Simulation summary

With DFT (r2SCAN), we obtain for As3 Na1 Zn4 [R-3m] (under uniaxial strain of +1.6% in the [11-20] direction, other dimensions fixed) an energy relative to the unstrained cell of 1.778 meV/atom and a uniaxial stress, positive in tension of 1.924 GPa.